Simulation summary

Q: What does r²SCAN+rVV10 give for Pd₃VSe₄ [P4̄3m]?
A: The perceptual lightness L* is 61, the colour parameter a* is 18, the yellowness (b*) is -5 and the chroma in the CIE L*a*b* colour space is 19.

Task: estimate the r²SCAN+rVV10 result for BaSrAs₃ [Cmmm].
Answer: perceptual lightness L* 57, colour parameter a* 2, yellowness (b*) -14 and chroma in the CIE L*a*b* colour space 14

Task: estimate the r2SCAN result for LaScCu₂Sn₂ [P3̄m1].
Answer: perceptual lightness L* 73, colour parameter a* -1, yellowness (b*) 4 and chroma in the CIE L*a*b* colour space 4

Q: What does r2SCAN give for ScAl₇ [Fm3̄m]?
A: The perceptual lightness L* is 90, the colour parameter a* is 0.00, the yellowness (b*) is 2 and the chroma in the CIE L*a*b* colour space is 2.

Q: What does r2SCAN give for Ba₂Pt₃Si₅ [Ibam]?
A: The perceptual lightness L* is 74, the colour parameter a* is 3, the yellowness (b*) is 4 and the chroma in the CIE L*a*b* colour space is 5.

Task: estimate the r2SCAN result for Mg₂Sn₃ [Imma].
Answer: perceptual lightness L* 94, colour parameter a* -6, yellowness (b*) 23 and chroma in the CIE L*a*b* colour space 24

Task: estimate the r2SCAN result for CoPdSb₄ [P2/m].
Answer: perceptual lightness L* 81, colour parameter a* 3, yellowness (b*) 0.00 and chroma in the CIE L*a*b* colour space 3

Q: What does r2SCAN give for NbVWMo [F4̄3m]?
A: The perceptual lightness L* is 80, the colour parameter a* is -1, the yellowness (b*) is 0.00 and the chroma in the CIE L*a*b* colour space is 1.

Q: What does r2SCAN give for Mg₄RhSn₂ [Cmmm]?
A: The perceptual lightness L* is 77, the colour parameter a* is 2, the yellowness (b*) is 1 and the chroma in the CIE L*a*b* colour space is 2.

Q: What does r2SCAN give for Sc₂Ru₃Ga₂ [C2/m]?
A: The perceptual lightness L* is 78, the colour parameter a* is 2, the yellowness (b*) is 5 and the chroma in the CIE L*a*b* colour space is 5.

Q: What does r2SCAN give for CePu₄Co₃ [P4/mbm]?
A: The perceptual lightness L* is 82, the colour parameter a* is 1, the yellowness (b*) is 0.00 and the chroma in the CIE L*a*b* colour space is 1.

Q: What does r2SCAN give for ScPd₆Pt [P4/mmm]?
A: The perceptual lightness L* is 81, the colour parameter a* is -2, the yellowness (b*) is -3 and the chroma in the CIE L*a*b* colour space is 3.

Q: What does r2SCAN give for Hf₅ZrRu₄ [P4/mmm]?
A: The perceptual lightness L* is 77, the colour parameter a* is 0.00, the yellowness (b*) is 4 and the chroma in the CIE L*a*b* colour space is 4.

Task: estimate the r2SCAN result for RhHg2 [P4/mmm].
Answer: perceptual lightness L* 70, colour parameter a* 6, yellowness (b*) 10 and chroma in the CIE L*a*b* colour space 12

Task: estimate the r2SCAN result for Ag₂Zn₂Al₃ [P2₁/c].
Answer: perceptual lightness L* 91, colour parameter a* 0.00, yellowness (b*) 0.00 and chroma in the CIE L*a*b* colour space 1

Q: What does r2SCAN give for Sc6InAl [P4/mmm]?
A: The perceptual lightness L* is 79, the colour parameter a* is 2, the yellowness (b*) is 15 and the chroma in the CIE L*a*b* colour space is 15.

Q: What does r2SCAN give for WRh₂Pd₄ [C2/m]?
A: The perceptual lightness L* is 86, the colour parameter a* is -1, the yellowness (b*) is -1 and the chroma in the CIE L*a*b* colour space is 2.

Task: estimate the r2SCAN result for Mn2CoPtN [P4/mmm].
Answer: perceptual lightness L* 77, colour parameter a* 0.00, yellowness (b*) 1 and chroma in the CIE L*a*b* colour space 1

Q: What does r2SCAN give for Mg5In4 [I4/mmm]?
A: The perceptual lightness L* is 95, the colour parameter a* is 0.00, the yellowness (b*) is -1 and the chroma in the CIE L*a*b* colour space is 1.

Task: estimate the r2SCAN result for MgHfCoIr [F4̄3m].
Answer: perceptual lightness L* 76, colour parameter a* -5, yellowness (b*) 7 and chroma in the CIE L*a*b* colour space 9

Q: What does r2SCAN give for HfCoPt₂ [I4/mmm]?
A: The perceptual lightness L* is 76, the colour parameter a* is 0.00, the yellowness (b*) is -1 and the chroma in the CIE L*a*b* colour space is 1.

Q: What does r2SCAN give for Hf₂Pd₂Ag₂InAl [P4̄m2]?
A: The perceptual lightness L* is 71, the colour parameter a* is 9, the yellowness (b*) is 3 and the chroma in the CIE L*a*b* colour space is 9.

Task: estimate the r²SCAN+rVV10 result for Cs₃Sn₄Cl₁₂ [Im3̄m].
Answer: perceptual lightness L* 43, colour parameter a* -1, yellowness (b*) -16 and chroma in the CIE L*a*b* colour space 16

Q: What does r²SCAN+rVV10 give for BaSrPtAl [R3m]?
A: The perceptual lightness L* is 79, the colour parameter a* is 4, the yellowness (b*) is 3 and the chroma in the CIE L*a*b* colour space is 5.